Calculated properties

We ran r²SCAN ΔSCF on r²SCAN+rVV10 geometries on a surface Ru atom (bonded to O and 9 Ru, and to Cl of the adsorbate; 1.1 Å below the adsorbate-free surface's top heavy atom) beside reacted SiMe3Cl (split into C3H9Si (on O) and Cl (on Ru)) on Ru(0001), with a quarter layer of O in hcp hollows (2×2) (coverage 0.99 per nm²) (remark: its lab check passed, but had no case like this; other products may be lower) and found that its binding energy Eb of the ruthenium 3d5/2 level with respect to the Fermi energy after calibration to one experimental line is 280.05 eV, its Ru 3d5/2 BE shift from the substrate signal is 0.05 eV, its initial-state Ru 3d5/2 chemical shift referenced to the substrate signal is 0.14 eV and its Ru 3d5/2 final-state shift vs. the substrate line is -0.09 eV.